Computed values

r2SCAN+rVV10 gives SnSi2S6 (Fdd2) a magnetization M of 0.0 μB per atom.
GGA-PBE predicts that GdSiB (P-6m2, no. 187) has a magnetization M of 0.0 μB per atom.
r²SCAN predicts that Hf2PbC (P63/mmc) has a magnetization M of 0.0 μB per atom.
r²SCAN gives FePt2Cu (I4/mmm) a magnetization M of 1.0 μB per atom.
r²SCAN gives Pt₂NaSe₃ (P-3m1, no. 164) a magnetization M of 0.0 μB per atom.
r2SCAN+rVV10 gives GdNiZnGa3 (Pmma) a magnetization M of 0.0 μB per atom.
r²SCAN gives Fe₂CaSe₄ (P4/nbm, no. 125) a magnetization M of 0.0 μB per atom.
r²SCAN predicts that CoRb₄S₄ (P-42₁c, no. 114) has a magnetization M of 0.0 μB per atom.
r2SCAN+rVV10 gives PbTlNaO₂ (C2/m, no. 12) a magnetization M of 0.0 μB per atom.
r²SCAN gives OsRhO₄ (Cmmm, no. 65) a magnetization M of 0.0 μB per atom.
GGA-PBE predicts that LaLiAs (P6₃/mmc, no. 194) has a magnetization M of 0.2 μB per atom.
r²SCAN gives MgMn4Te5 (P4/nmm) a magnetization M of 0.0 μB per atom.